At the r²SCAN+rVV10 level, trigonal Sc3Mg2Tc (No. 164) shows an E_f of -0.06 eV per atom.
According to r2SCAN, rhombohedral Lu3ScS6 (No. 146) has an E_f of -2.27 eV per atom.
At the RPBE level, a (221) slab of orthorhombic Cu5Au3 (No. 65) shows a CO adsorption energy (RPBE) of -0.49 eV, a COOH adsorption energy (RPBE) of 0.05 eV and an E_ads(CO) − E_ads(COOH) (RPBE) of -0.54 eV.
At the r2SCAN level, monoclinic Gd12Nb3SbO28 (No. 12) shows a V/N of 13.7 A^3/atom.
According to HSE06, hexagonal SrIn2P2 (No. 194) has a net magnetization of 0.00 Bohr magnetons per atom.
At the r2SCAN level, a (210) slab of cubic V6AuAl (No. 200) shows a meta-GGA (r2SCAN) adsorption energy for *O of -2.988 eV.
According to r2SCAN, orthorhombic MoNi2Rh (No. 25) has a V/N of 12.5 A^3/atom.
At the the study of a defect (r²SCAN, against HSE06's band edges) level, an interstitial nickel atom (Ni_i) in rhombohedral Bi3InO6 (No. 148) shows a ΔEf of the defect at midgap under optimal growth conditions for its formation of 1.18 eV and a formation energy of the interstitial with the Fermi level at midgap, referenced to the pure element of 0.98 eV.
According to r²SCAN+rVV10, a (132) slab of orthorhombic Ba2La2Se5 (No. 63) has a γ_surf of 0.62 J m⁻².
At the r2SCAN level, tetragonal LaMgSb2 (No. 129) shows a modulus of rigidity (G) of 30 GPa and a Young's modulus of elasticity of 76 GPa.
According to r²SCAN+rVV10, D022 NbAl3 (No. 139) has an E_f of -0.48 eV per atom.
At the r2SCAN level, tetragonal BeAl2GeN4 (No. 121) shows a net magnetization of 0.00 Bohr magnetons per atom.
According to r2SCAN, tetragonal GdNiIn5 (No. 123) has a largest site-resolved magnetic moment of 7.16 Bohr magnetons, a μ0M of 0.00 T, an absolute DOS spin polarization at EF of 0.00 % and a FM stabilisation energy against the most favourable competing order of -18 meV per magnetic atom.
At the the study of doping limits (r²SCAN+rVV10, against HSE06's band edges) level, tetragonal Tl2CdSnS4 (No. 121) shows an n-type pinning energy below the CBM of 0.25 eV.
At the r2SCAN level, rhombohedral Ca3Sc4O9 (No. 146) shows a modulus of rigidity (G) of 62 GPa and a Young's modulus of elasticity of 162 GPa.
According to r²SCAN+rVV10, CsHf2(AsO4)3 (R-3c) has a modulus of rigidity (G) of 43 GPa and a Young's modulus of elasticity of 112 GPa.
According to r²SCAN+rVV10, ZnPbBiAs (R3m) has a net magnetization of 0.00 Bohr magnetons per atom.
According to r2SCAN, hexagonal TaNi7 (No. 187) has a mass per unit volume of 10.91 g/cc, an energy above the lowest-energy combination of other phases of 80 meV atom⁻¹, an atomization energy per atom of 5.16 eV per atom and a N(EF) of 0.96 per eV per atom.
At the r2SCAN level, monoclinic VPd15B8 (No. 8) shows a mass per unit volume of 9.42 g/cc, an energy above the lowest-energy combination of other phases of 96 meV atom⁻¹, an atomization energy per atom of 5.06 eV per atom and a N(EF) of 0.31 per eV per atom.
According to r²SCAN+rVV10, a (114) slab of tetragonal MgCdGe2As4 (No. 82) has a γ_surf of 0.86 J m⁻².
According to optB86b-vdW, orthorhombic SrSn2O3 (No. 54) has a V/N of 22.8 A^3/atom.
At the r²SCAN+rVV10 level, monoclinic SrY2Te4 (No. 10) shows a mass per unit volume of 5.06 g/cc, an energy above the lowest-energy combination of other phases of 17 meV atom⁻¹ and an atomization energy per atom of 4.72 eV per atom.
At the r²SCAN+rVV10 level, Th5Sn3 (P63/mcm) shows a modulus of rigidity (G) of 39 GPa and a Young's modulus of elasticity of 101 GPa.
According to r²SCAN+rVV10, a (100) slab of orthorhombic ScPd2Au (No. 59) has a γ_surf of 1.63 J m⁻².
At the r2SCAN level, monoclinic C6N4 (No. 14) shows an ε∞ (r2SCAN) of 2.84.
According to r²SCAN+rVV10, tetragonal Hf3Te2 (No. 139) has an E_f of -0.71 eV per atom.
At the r2SCAN level, rhombohedral ordered NaI0.2Cl0.8 (No. 166) shows a mass per unit volume of 2.62 g/cc, an energy above the lowest-energy combination of other phases of 24 meV atom⁻¹ and an atomization energy per atom of 3.13 eV per atom.
At the r²SCAN+rVV10 level, a (001) slab of tetragonal Nb5GaSn2 (No. 140) shows a WF of 3.94 eV.
At the r²SCAN+rVV10 level, rhombohedral LiB (No. 166) shows a modulus of rigidity (G) of 37 GPa and a Young's modulus of elasticity of 85 GPa.
According to r²SCAN+rVV10, orthorhombic Ba7HfN6 (No. 60) has a Wulff shape elongation of 1.03, an area fraction of the dominant facet family in the Wulff shape of 49 %, a surface energy weighted by Wulff facet area fractions of 0.75 J m⁻² and a formation energy ΔEf for a 5 nm crystallite of -0.802 eV per atom.
At the the study of doping limits (r²SCAN, against HSE06's band edges) level, monoclinic Sr2VN3 (No. 15) shows an n-type pinning energy below the CBM of -0.91 eV.
At the r²SCAN+rVV10 level, Sc4GeS3 (C2/m) shows an E_f of -1.88 eV per atom.